Simulation summary

4H-SiC (space group P63mc), interstitial Ti, 4H polytype, charge +3, spin 1/2, about Cs symmetry, nucleus: Si with 4 C at 1.77 to 2.04 Å and 1 Ti at 2.31 Å, 2.31 Å from the atom with the most spin, mean of 2 alike
functional: r²SCAN on HSE06 geometries
remark: a mean over unlike nuclei or directions
net spin on the atom (in its Voronoi cell): 0.014 electrons

hydroxylated α-Al2O3(0001), with 15.3 bridging OH per nm², gain peak (mostly the O-H stretch of hydrogen-bonded OH bonded to two Al) in the infrared difference spectrum (after less before, reacting groups only, field normal to the surface, 20 cm-1 line width) of the step O-H* + SiMe2(NMe2)2 → O-SiMe2(NMe2)* + HNMe2, 1.4 nm² cell
functional: r²SCAN+rVV10
remark: not checked against measurements; the product may have lower forms
infrared intensity gained (per cell, as that of one line of the same height): 500 km/mol

Zr$_2$Si (space group No. 140), Zr interstitial
functional: RPBE
remark: the same calculation in r2SCAN missed its lab check on diffusion in compounds; a lower path may exist
migration barrier (in the basal plane): 0.25 eV
activation energy of diffusion, formation plus migration (in the basal plane, stoichiometric crystal at 300 °C): 6.28 eV

free-standing (001) slab of tetragonal (P42/nmc) Hf$_{0.5}$Zr$_{0.5}$O$_2$ with 8 cation layers, indexed on a 3.6 × 3.6 × 5.2 Å cell, Hf and Zr in alternate planes, bare
functional: r²SCAN+rVV10
remark: not checked against measurements; the k-mesh can miss a band edge
ionisation energy (mean of both faces): 7.62 eV
electron affinity (mean of both faces): 3.55 eV
calculated band gap (counting any surface states): 4.1 eV

gaseous Al(iPr), name: isopropylaluminium
functional: ωB97M-V without VV10//ωB97X-D3(BJ)
remark: not checked against measurements
mean static electronic polarizability: 12.5 Å³

F_i in a supercell of m-HfO$_2$(001) between TaC(001) electrode slabs, 2.3 Å from the electrode's outer plane at interface 1, 7.5×10¹³ per cm²
functional: DFT (PBEsol)
remark: one site in one model
number of Bader electrons that the electrode gains from the defect: -0.43
Bader charge of the F atom: -0.79 e

gaseous Sn(OMe)4, name: tetramethoxotin
functional: ωB97M-V without VV10//ωB97X-D3(BJ)
dipole moment: 0.03 D

wurtzite ZnO (space group P63mc), Ge on Zn's site, with the pure elements as reservoirs
functional: r²SCAN with HSE06 band edges
remark: not checked against measurements
formation energy with Fermi level in mid gap: -1.12 eV
most stable charge with Fermi level in mid gap: 2 e

W/o-Hf$_{0.5}$Zr$_{0.5}$O$_2$/W stack in short circuit ((001)-oriented Pca2_1 film, (110)-oriented metal), 8 cation planes thick, ordered alloy, bcc W strained to fit the film, abrupt single-domain model, polarization counted from cubic fluorite, with 1/6 O removed for each outermost cation at its top interface, polarized away from the top interface
functional: r²SCAN+rVV10
remark: not checked against measurements
out-of-plane polarization in the film's middle as a share of the bulk's: 108 %

clean ruthenium (0001) surface, reaction Ru(tmm)(CO)3 → Ru(tmm)(CO)2* + CO* (Ru(tmm)(CO)3 = tricarbonyl(trimethylenemethane)ruthenium) at a full inhibitor layer of hexanethiol (bound by HexSH → C6H13S* + ½ H2; 5.7 per nm²), less one molecule per cell,, 1.57 nm² cell
functional: r²SCAN+rVV10
remark: not checked against measurements; the inhibitors move aside, over an unknown barrier; the top may be a constrained point on the way into the layer
transition-state energy (relative to the separated reactants): 0.46 eV
shift of the transition-state energy by the inhibitor (inhibited less uninhibited surface, each at its best site): 4.40 eV

gas-phase reaction BMe3(NCMe) → BMe3 + MeCN, NCMe: acetonitrile
functional: ωB97M-V//PBE0-D3(BJ)
remark: this method missed its lab check
bond dissociation enthalpy at 298 K: 11.1 kJ/mol
Gibbs energy of reaction at 298 K and 1 bar: -39 kJ/mol
Gibbs energy of reaction at 500 K and 1 bar: -73 kJ/mol
Gibbs energy of reaction at 700 K and 1 bar: -106 kJ/mol

reaction Ti(CH3CH(CH3)O)3(NH2)* → Ti(CH3CH(CH3)O)2(NH2)* + CH3CH(CH3)O* on N/Ti-terminated TiN(100)
functional: rev-vdW-DF2
remark: this method missed its lab check
activation barrier from the adsorbed reactant: 1.70 eV

amorphous mixed oxide of indium, gallium and zinc in the atomic proportions 1:2:1, Ga atom (with a share of the trapped electrons; neighbours O at 1.87, 1.87 and 1.91 Å; nearest metal In at 2.67 Å; 1.76 Å from the defect) at an O vacancy (charge 0; the missing O was bonded to 1 In, 2 Ga and 1 Zn; nearest metals In at 1.4 Å, Ga at 1.8 Å, Zn at 2.5 Å, Ga at 2.5 Å and Ga at 3.5 Å)
functional: r2SCAN meta-GGA
remark: such values missed their lab check; a learned potential made the glass
quadrupole coupling C_Q of ⁷¹Ga: 13.6 MHz
field-gradient asymmetry η: 0.66

gas-phase reaction Cu(Me-amd)2 + H2O → Cu(OH)(Me-amd) + HMe-amd, Me-amd: N,N'-dimethylacetamidinato
functional: r²SCAN-D4//PBE0-D3(BJ)
remark: not checked against measurements
reaction enthalpy at 298 K: 48.3 kJ/mol

reaction MoOCl4(g) + Si2H6(g) → Mo(s) + 2 SiCl2(g) + 3 H2(g) + 1/2 O2(g)
functional: CCSD(T) with measured sublimation enthalpies
reaction enthalpy at 298 K: 1.44 eV

monoclinic HfO$_2$ (space group No. 14), Au at the Hf position, charge 0, spin 1/2, about C1 symmetry, nucleus: O with 3 Hf at 2.07 to 2.15 Å, 2.7 Å from the atom with the most spin
functional: DD-PBE0 on HSE06 geometries
remark: this charge is never the stable one
isotropic ¹⁷O hyperfine coupling a: -2.82 MHz
axial ¹⁷O hyperfine coupling b (A∥ = a + 2b): -3.85 MHz
quadrupole coupling eQVzz/h of ¹⁷O: 1.12 MHz
net spin on the atom (in its Voronoi cell): 0.020 electrons

diamond cubic Si (space group No. 227), Be interstitial defect, net spin 0 μB at charge +2 and 1 μB at charge +1
functional: DD-r²SCAN
transition level above valence band (+2/+1): 0.33 eV
transition level below conduction band (+2/+1): 0.82 eV

hydrogen-passivated Si$_{0.5}$Ge$_{0.5}$(100)-2×1 surface (one H on each dimer atom), surface Si atom (bonded to 2 Si and Ge, and to O of the adsorbate; 1.3 Å below the adsorbate-free surface's top heavy atom) beside reacted N2O (split into N2 (with no bond to the surface) and O (on Si)), coverage 0.82 per nm²
functional: PBEsol ΔSCF on r²SCAN+rVV10 geometries
remark: one random arrangement of the alloy; other products may be lower
core-level Si 2p3/2 binding energy (from the vacuum level of the adsorbate-free surface, calibrated to one measured line): 104.83 eV
core-level Si 2p3/2 binding-energy shift (relative to the substrate's own line): 0.75 eV

aqueous conversion of [LaCl(OH)(H2O)7]⁺ (capped square antiprismatic, singlet) to [LaCl(OH)(H2O)6]⁺ (dodecahedral, singlet), balanced by liquid water
functional: LC-ωPBE-D3(BJ)/SMD//B3LYP-D4 with no outer waters
remark: not checked against measurements
standard Gibbs energy change at 25 °C: -13.1 kJ/mol

gas-phase reaction GeCl3Br → GeCl2Br + Cl
functional: CCSD(T)//PBE0-D3(BJ)
bond dissociation enthalpy at 298 K: 366.6 kJ/mol

wurtzite AlN alloyed with Y at 16.7% of the cation sites, (0001) film at +3% biaxial strain, one quasi-random Al40Y8N48 cell
functional: r²SCAN+rVV10
remark: not checked against measurements
lattice constant a: 3.321 Å
lattice constant c: 4.948 Å

isolated Ni⁰–Ba⁰ atom pair, lowest electronic state found, relative to the separate atoms
functional: scalar-relativistic LDA
remark: not checked against measurements
interaction energy (0.3 Å apart): 9363.6 eV
interaction energy (0.35 Å apart): 6282.9 eV
interaction energy (0.4 Å apart): 4404.8 eV
interaction energy (0.45 Å apart): 3102.1 eV
interaction energy (0.5 Å apart): 2211.0 eV
interaction energy (0.6 Å apart): 1204.5 eV

anatase TiO2 (space group I41/amd), Er on Ti's site, with the pure elements as reservoirs
functional: rev-vdW-DF2 with HSE06 band edges
remark: the guest's 4f shell is frozen; not checked against measurements
formation energy with Fermi level in mid gap: 1.50 eV
most stable charge with Fermi level in mid gap: -1 e

tetragonal (P42/nmc) HfO2 with Al on 12.5% of the cation sites and compensating vacancies on 3.12% of the O sites, clamped to the polar phase's (001) plane at 0% biaxial strain, in its own lowest orientation, one quasi-random Hf28Al4O62 cell
functional: DFT (PBEsol)
remark: not checked against measurements; the tetragonal cell is distorted, and is tetragonal only on average
mean optical permittivity: 4.84

A-type La$_2$O$_3$, Sc at the La position
functional: HSE06 hybrid DFT
distance from the Sc atom to its nearest neighbour, O (charge +2): 1.99 Å
displacement of the Sc atom from the lattice site (charge +2): 0.43 Å
distance from the Sc atom to its nearest neighbour, O (charge 0): 2.01 Å
displacement of the Sc atom from the lattice site (charge 0): 0.50 Å
distance from the Sc atom to its nearest neighbour, O (charge -1): 2.00 Å
displacement of the Sc atom from the lattice site (charge -1): 0.48 Å

Ru in place of one Al atom 5.8 Å below the Al-terminated RuAl(100) surface
functional: BEEF-vdW on rescaled rev-vdW-DF2 geometries
remark: the same calculation in rev-vdW-DF2 missed its lab check on pure metals; magnetic, but relaxed without spin
substitution energy (Ru taken from solid Ru, Al returned to solid Al): 2.29 eV

adlayer of dmap on Ni/Si-terminated NiSi(111), 1.54 nm² cell, dmap: 1-dimethylamino-2-propoxide
functional: r²SCAN+rVV10//rev-vdW-DF2
remark: not checked against measurements; the surface itself rearranges; a forced packing, past saturation
mean formation energy per adsorbate (5.2 per nm², against CH4(g), H2O(g), NH3(g) and H2(g)): 5.05 eV

bare Cu(111) versus methylated amorphous SiO2 (a model of SiOCH), with 2.8 Si-CH3 and 1.4 OH per nm², initial uptake of RuO4 after the inhibitor (dimethylamino)trimethylsilane (100 Pa; a full layer wherever it stays), precursor at 10 Pa
functional: transition-state theory on optB88-vdW//r²SCAN+rVV10 (no better than guessing on published processes)
remark: r2SCAN+rVV10 missed its lab check on sticking probabilities; first steps on ideal surfaces, not a film's selectivity; one patch of a glass that a learned potential made; the limits are for a further step that takes 1 s or no time; the slab may have a lower form; this approach missed its lab check on selectivity; uptake on Cu(111) may be too high; uptake on SiOCH is rough
lower limit of log10 of the uptake rate on Cu(111) over that on SiOCH (350 °C): 9.2
upper limit of log10 of the uptake rate on Cu(111) over that on SiOCH (350 °C): 11.9

H interstitial defect in amorphous InGaZnO$_4$, 168-atom sample no. 7, Fermi level at the conduction band minimum, against ½H2
functional: r2SCAN meta-GGA
remark: a learned potential made the glass; the activation energy is too high, to judge by measurements
lowest formation energy plus long-range migration barrier (charge +1): -0.01 eV

aqueous Si-O scission with HF as the etching species (SiF$_3$-OSi(OH)$_3$ cluster for SiO$_2$), 3 further explicit waters, etchant at 1 mol/L, associative path
functional: ωB97M-V/SMD//B3LYP-D4
remark: this method missed its lab check
electronic energy of the reactant complex relative to the separated reactants: -37.7 kJ/mol
electronic energy of the first transition state relative to the separated reactants (Si-F forms and H transfer): -34.1 kJ/mol
electronic energy of the first intermediate relative to the separated reactants (adduct): -77.7 kJ/mol
electronic energy of the second transition state relative to the separated reactants (Si-O forms and H transfer): -53.6 kJ/mol
electronic energy of the second intermediate relative to the separated reactants (adduct): -66.9 kJ/mol
electronic energy of the third transition state relative to the separated reactants (H transfer): -68.0 kJ/mol

gas-phase ion-pair formation e⁻ + SeEtF → SeF⁻ + C2H5⁺ + e⁻
functional: CCSD(T)//ωB97X-D3(BJ)
remark: not checked against measurements
thermochemical threshold energy at 0 K: 8.55 eV

wurtzite GaN alloyed with In at 16.7% of the cation sites, stress-free, one quasi-random Ga40In8N48 cell
functional: r2SCAN meta-GGA
remark: not checked against measurements
longitudinal sound speed along c at open circuit: 7.60 km/s